Crystal & Space group & Method & Remark & Result \\
\hline
orthorhombic Pb6 S2 Se1 Te3 & Amm2 & TPSS & doubtful: it includes the strain energy of another functional's geometry & energy of mixing from Pb3SSe2 and Pb3STe2 in the I4/mmm structure 13.58 meV/atom \\
cubic C1 P3 Zr4 & Pm$\bar{3}$m & r2SCAN meta-GGA & - & volume 17.2 Å³ per atom \\